DFT results

SnSi2Ge3 (space group I-4m2), under biaxial strain of +3% in the (001) plane by DFT-PBEsol → cell parameter a 4.166 Å, lattice constant c 16.75 Å, density 4.487 g cm⁻³, nearest-neighbor distance averaged over all atoms 2.482 Å, minimum first-shell distance around Ge 2.454 Å, largest Ge–ligand distance in the first coordination shell 2.614 Å
Pb2Nb2O7 (space group Fd-3m), -2.4% biaxial strain in the (001) plane, other dimensions held by PET-OMAD-S (machine-learned potential) → E(ε) − E(0) 17.44 meV/atom, mean in-plane stress (negative in compression) -8.805 GPa
Sr2ZrNbO6 (space group P4/mmm) by DFT-PBEsol → density 5.612 g cm⁻³, nearest-neighbor distance averaged over all atoms 2.187 Å, cell parameter a 4.068 Å, lattice constant c 8.141 Å, avg. NN distance at the Nb site (6 neighbors) 2.020 Å
ScBN2 (space group P3m1) by SevenNet-l3i5 (machine-learned potential) (remark: without LO-TO splitting) → highest optical phonon frequency at Γ 1101 1/cm
MnFeC2O6 (space group R-3), under biaxial strain of +3% in the (0001) plane by PET-OMat-S (machine-learned potential) → E(ε) − E(0) 11.97 meV/atom, mean in-plane stress (negative in compression) 5.835 GPa
La2O2Te (space group I4/mmm) by DFT-PBE (remark: without LO-TO splitting) → highest optical phonon frequency at Γ 405 1/cm
MgCo6Si6 (space group P6/mmm) by SevenNet-l3i5 (machine-learned potential) → C44 63.12 GPa
Cd2ZnTe3 (space group Imm2), -3% biaxial strain in the (010) plane by DFT-r2SCAN → lowest optical phonon frequency at Γ (imaginary shown as negative) 37.02 1/cm
TiGe (space group F-43m), same cell size and shape as SnGe by DFT-r2SCAN → Poisson's ratio (Voigt–Reuss–Hill average) 0.415, polycrystalline P-wave velocity 3.505 km s⁻¹, polycrystalline shear wave velocity 1.335 km s⁻¹, elastic Debye temperature θ_D 147.1 K
GaBN2 (space group P-62m) by HSE06@PBE → calculated E_g^dir 3.640 eV
B3Al2Sb5 (space group C2) by PBE+D3(BJ) → calculated E_gap 0.72 eV
LaCuOSe (lanthanum copper oxyselenide) (space group P4/nmm), under biaxial strain of -1.5% in the (110) plane by DFT-PBEsol → effective mass of electrons 0.54 m_e
TiPt2PdSi4 (space group Pm), -1.5% biaxial strain in the (001) plane by AM05 → DOS within ~0.2 eV of E_F 0.571 states/eV per atom
SnWO5 (space group Pm), under biaxial strain of +0.8% in the (001) plane by DFT-r2SCAN → mean atomic volume 13.7 Å³/atom
NaBaZrTaO6 (space group F-43m) by DFT-HSE06 → calculated E_g^dir 4.253 eV
In2GaAlSb4 (space group R3m), -1.5% uniaxial strain along [11-20] by DFT-PBE → calculated E_gap 0.00 eV